Simulation summary

r²SCAN on HSE06 geometries run on cubic Y2O3 (Ia-3), Co on Y's site, charge -2, spin 1, on the Y site with 6 O at a mean 2.28 Å, about C1 symmetry, nucleus: Y with 6 O at 2.23 to 2.34 Å, 3.28 Å from the atom with the most spin (remark: hardly checked against measurements for such a metal; the isotropic part lacks core polarization) finished: isotropic hyperfine constant a of yttrium-89 = 3.00 MHz, axial component b of the ⁸⁹Y hyperfine tensor (where A∥ = a + 2b) = 0.19 MHz
DFT-r2SCAN run on 4H-SiC, pair made of an interstitial N atom and a S dopant on a C site, C(h) site, total magnetization 1 μ_B (q = 0) and 0 μ_B (q = -1), metastable structure at q = -1 (remark: one charge is never the lowest (negative U); one charge would lose its carrier to a band; such values missed their lab check) finished: luminescence band width at 0 K for capture of a hole by the defect with charge -1 = 0.38 eV
DD-RSH-CAM run on luzonite Ga₃AlAs₄ (P-43m), interstitial C atom, chemically ordered alloy (remark: a lower state may be missing; a charge may not be stable; this method missed its lab check) finished: (2-/1-) double acceptor level above the valence band = 1.64 eV, (2-/1-) double acceptor level below the conduction band = 0.25 eV
ωB97M-V/SMD//B3LYP-D4 run on Mo-O bond breaking by HF(aq) in MoO₃ modeled as a MoO₂(OH)-OMoO₂OH cluster, 1 supplementary explicit water, [etchant] 1 mol/L, the new group coordinating to the metal as the first step (remark: this method missed its lab check; includes the metal's uptake of water; the metal may hold too few waters; forms with a further bridge, which can be much lower, were left out) finished: complexation free energy at 25 °C (reactant complex minus separated reactants) = 20.5 kJ mol⁻¹, activation free energy ΔG‡ from the isolated reactants to TS1 at 25 °C (H transfer with formation of the Mo-F bond) = 28.2 kJ mol⁻¹, Gibbs free energy change from the separated reactants to the bond-intact intermediate bearing a new non-water ligand on the metal center at 25 °C = -20.8 kJ mol⁻¹, Gibbs free energy of the product complex relative to the separated reactants at 25 °C = 25.1 kJ mol⁻¹
DFT-r2SCAN run on amorphous indium gallium zinc oxide with an atomic ratio of In:Ga:Zn = 3:1:1, O atom (bonded to 3 In and 1 Ga; 2.94 Å from the defect) at an O vacancy holding one H (charge -1; as H on metal; the missing O was bonded to 2 In and 2 Zn; nearest metals Zn at 1.9 Å, In at 2.2 Å, In at 2.3 Å, Zn at 2.3 Å and Zn at 3.0 Å) (remark: such values missed their lab check; a learned potential made the glass; it may ionize in a larger cell; metals trap two of the electrons, and in HSE06 such forms are almost never as stable as charge +1) finished: nuclear quadrupole coupling constant C_Q of ¹⁷O = -1.24 MHz, electric-field-gradient (EFG) asymmetry η = 0.65
DFT-r2SCAN run on a-Ga-Zn-O (cation ratio Ga:Zn = 2:1), Ga atom (bonded to 4 O; 3.35 Å from the defect) at interstitial H (charge +1; as a hydroxyl; nearest metals Ga at 2.5 Å, Ga at 2.6 Å, Ga at 2.7 Å, Zn at 2.9 Å and Ga at 2.9 Å) (remark: such values missed their lab check; a learned potential made the glass; includes a lasting rearrangement of the glass) finished: C_Q(⁷¹Ga) = 18.7 MHz, electric-field-gradient (EFG) asymmetry η = 0.76
DD-PBE0 on HSE06 geometries run on zircon-type HfSiO₄, Ge dopant on a Hf site, charge +1, spin 1/2, about C1 symmetry, nucleus: O with 1 Si at 1.64 Å and 2 Hf at 2.15 to 2.24 Å, 2.53 Å from the atom with the most spin finished: ¹⁷O hyperfine coupling (A_xx + A_yy + A_zz)/3 = -18.4 MHz, ¹⁷O anisotropic hfi parameter (A∥ − a)/2 = -18.4 MHz, ¹⁷O nuclear quadrupole coupling e²Qq/h = 2.20 MHz, Voronoi spin population of the atom = 0.104 electrons
HSE06 on r²SCAN geometries run on amorphous indium gallium zinc oxide with an atomic ratio of In:Ga:Zn = 2:1:3, O atom (bonded to 2 In, 1 Ga and 1 Zn; 2.78 Å from the defect) at an O vacancy holding two H (charge +2; as one H on metal and a hydroxyl; the missing O was bonded to 2 In and 2 Zn; nearest metals In at 2.1 Å, In at 2.2 Å, Zn at 2.6 Å, Zn at 3.1 Å and Zn at 3.2 Å) (remark: such values missed their lab check; a learned potential made the glass) finished: nuclear quadrupole coupling constant C_Q of ¹⁷O = -2.57 MHz